Calculated properties

* rock-salt MgO, F–N defect pair (F$_\text{O}$–N$_\text{O}$), most stable geometry for each charge state: DFT-r2SCAN (remark: not checked against measurements) (+/0) level relative to the valence band maximum 1.31 eV, dε(+1/0)/dP, referenced to the VBM 1 meV/GPa, pressure coefficient of the depth of the (+1/0) charge transition level below the conduction band edge 60 meV/GPa